Calculated properties

Within r²SCAN+rVV10, Cs₅GaBr₆ in C2/m is found to have a theoretical min. direct gap of 4.33 eV.
Within HSE06, cesium manganate(VI) in Pnma is found to have a theoretical min. direct gap of 1.97 eV.
TcCl4 in Pbca was studied in HSE06, where its theoretical min. direct gap equals 2.70 eV.
CrTiSbO6 in P42nm was studied in HSE06, where its theoretical min. direct gap equals 3.36 eV and its theoretical band gap including spin-orbit coupling equals 3.36 eV.
Within r²SCAN+rVV10, SrCaMgSbP in Cmc21 is found to have a theoretical min. direct gap of 1.22 eV and a theoretical band gap including spin-orbit coupling of 1.09 eV.
Within HSE06, Ca₂TeS in R-3m is found to have a theoretical min. direct gap of 3.11 eV, a theoretical band gap including spin-orbit coupling of 1.86 eV and a theoretical spin-orbit-corrected direct band-gap energy of 3.03 eV.
NiZrTeO₆ in P-31c was studied in HSE06, where its theoretical min. direct gap equals 4.52 eV and its theoretical band gap including spin-orbit coupling equals 4.32 eV.
CdH₂P₂O₇ in C2/c was studied in HSE06, where its theoretical min. direct gap equals 6.51 eV and its theoretical band gap including spin-orbit coupling equals 6.51 eV.
Li₂NpPuS₄ in P2/m was studied in HSE06, where its theoretical min. direct gap equals 1.17 eV.
Rb₃GaP₂ in Ibam was studied in HSE06, where its theoretical min. direct gap equals 1.29 eV and its theoretical band gap including spin-orbit coupling equals 1.28 eV.
Within HSE06, Na₃MoF₆ in P2₁/c is found to have a theoretical min. direct gap of 4.47 eV.
BaPr₂ZnO₅ in I4/mcm was studied in HSE06 (remark: 4f levels left out), where its theoretical min. direct gap equals 4.71 eV.
Within GW (G0W0 from r²SCAN), NiGeO₃ in R-3 is found to have a theoretical min. direct gap of 4.27 eV, a theoretical band gap including spin-orbit coupling of 4.26 eV, a spectral weight of the quasiparticle peak at the VBM of 0.70 and a quasiparticle residue at the bottom of the conduction band of 0.82.
CdBeBr₄ in P-42c was studied in r²SCAN+rVV10, where its theoretical min. direct gap equals 3.66 eV.
AcNbO4 in I41/a was studied in HSE06, where its theoretical min. direct gap equals 6.07 eV, its theoretical band gap including spin-orbit coupling equals 6.01 eV and its theoretical spin-orbit-corrected direct band-gap energy equals 6.07 eV.
Sr₂PbCl₆ in P4₂/mnm was studied in HSE06, where its theoretical min. direct gap equals 5.58 eV, its theoretical band gap including spin-orbit coupling equals 4.65 eV and its theoretical spin-orbit-corrected direct band-gap energy equals 4.65 eV.
lanarkite-type Pb₂O(SeO₄) was studied in GW (G0W0 from r²SCAN), where its theoretical min. direct gap equals 4.82 eV, its spectral weight of the quasiparticle peak at the VBM equals 0.78, its quasiparticle residue at the bottom of the conduction band equals 0.83, its theoretical band gap including spin-orbit coupling equals 4.43 eV and its theoretical spin-orbit-corrected direct band-gap energy equals 4.74 eV.
C₂₀H₁₆Cu₂N₄O₂₁V₈ in P-1 was studied in r²SCAN+rVV10, where its theoretical min. direct gap equals 0.28 eV.
Within HSE06, Ba₂CdBr₆ in P2₁/c is found to have a theoretical min. direct gap of 4.65 eV and a theoretical band gap including spin-orbit coupling of 4.59 eV.
K₂PdBrF₃ in Amm2 was studied in HSE06, where its theoretical min. direct gap equals 2.58 eV and its theoretical band gap including spin-orbit coupling equals 2.55 eV.
Within HSE06, α-ferrous molybdate is found to have a theoretical min. direct gap of 1.93 eV.
Within r²SCAN+rVV10, Rb₆TeI₂Br₂ in C2/m is found to have a theoretical min. direct gap of 1.81 eV and a theoretical band gap including spin-orbit coupling of 1.66 eV.
Within HSE06, CsCuMnSe₂ in Cmme is found to have a theoretical min. direct gap of 2.85 eV.
CsInO₂ in Pna2₁ was studied in HSE06, where its theoretical min. direct gap equals 3.45 eV and its theoretical band gap including spin-orbit coupling equals 3.44 eV.
KHgSbS₃ in C2/c was studied in HSE06, where its theoretical min. direct gap equals 2.80 eV, its theoretical band gap including spin-orbit coupling equals 2.55 eV and its theoretical spin-orbit-corrected direct band-gap energy equals 2.79 eV.
Within r2SCAN, CsPuWO₆ in Imma is found to have a theoretical min. direct gap of 1.05 eV and a theoretical band gap including spin-orbit coupling of 0.92 eV.
CaMgSbI in R-3m was studied in r²SCAN+rVV10, where its theoretical min. direct gap equals 2.59 eV and its theoretical band gap including spin-orbit coupling equals 1.63 eV.
NiIr₂F₈ in C2/m was studied in HSE06, where its theoretical min. direct gap equals 1.73 eV.
Within HSE06, V₄O₃F₉ in P1 is found to have a theoretical min. direct gap of 2.31 eV.
LaCe₂GeN₅ in I4/mcm was studied in HSE06, where its theoretical min. direct gap equals 1.83 eV and its theoretical band gap including spin-orbit coupling equals 1.79 eV.
CrPSe3S in C2/m was studied in HSE06, where its theoretical min. direct gap equals 1.29 eV.
GdP5 in P21/m was studied in HSE06, where its theoretical min. direct gap equals 0.81 eV.